According to optB88-vdW, Ge replacing Si in TiNb₂Si₂ (space group P4/mbm) (1 of 12 replaced) has a density of states within about 0.4 eV of the Fermi level of 0.399 states/eV per atom.

At the r²SCAN level, WCo₈ (space group I4/mmm) shows a net moment of 1.25 μB/atom.

According to r²SCAN+SOC, a neutral La vacancy in La₂RuNi₃Si₄ (space group P-4m2) (30-atom simulation cell) has a density of states within about 0.4 eV of the Fermi level of 0.448 states/eV per atom.

According to HSE, HfTaSi₂C₄ (space group P3m1) has a density of states within about 0.2 eV of the Fermi level of 0.335 states/eV per atom.

At the GGA-PBEsol level, a (110) film of Ca₄ZrPd₅ (≈10-Å-thick layer, film plane {110} in the underlying cubic frame, outermost Ca exchanged for La) shows a work function of 2.93 eV.

According to r²SCAN+rVV10, a neutral P vacancy (site 4 of 5) in In3Al3P5As (space group P1) (24-atom cell, from the pure elements) has a defect formation energy of 3.48 eV.

According to r²SCAN, a neutral Pt vacancy (site 3 of 5) in PtSeTe (space group P3m1) (45-atom simulation cell) has a density of states within about 0.4 eV of the Fermi level of 0.352 states/eV per atom.

At the r²SCAN level, the Mg₄PdAu₂(0001) surface (space group R-3m) (7.3 Å thick layer) shows a work function of 3.42 eV.